Computed values

Task: estimate the r2SCAN+rVV10 result for HfCl4 adsorbed on a full inhibitor layer of butanethiol (bound by BuSH + OH* → C4H9S* + H2O; 5.2 per nm²) on amorphous InGaZnO4 with 6.9 OH per nm² (1.16 nm² cell) (remark: one patch of a glass that a learned potential made; the slab has a lower form).
Answer: shortest distance from the molecule's Hf to an inhibitor's S 2.59 angstrom, Δz of the precursor's Hf from the undisturbed layer's top heavy atom, positive above it -2.2 angstrom and Bader net charge of the adsorbate -0.16 e

Task: estimate the r2SCAN+rVV10 result for tetrakis(dimethylamido)hafnium adsorbed on a full inhibitor layer of butanethiol (bound by BuSH + OH* → C4H9S* + H2O; 2.7 per nm²) on amorphous TiO₂ with 4.1 OH/nm² (1.46 nm² cell) (remark: one patch of a glass that a learned potential made).
Answer: shortest distance from the molecule's Hf to an inhibitor's S 2.72 angstrom, minimum interatomic distance between N of the adsorbed molecule and Ti of the substrate surface 2.13 angstrom, Δz of the precursor's Hf from the undisturbed layer's top heavy atom, positive above it -1.0 angstrom and Bader net charge of the adsorbate 0.14 e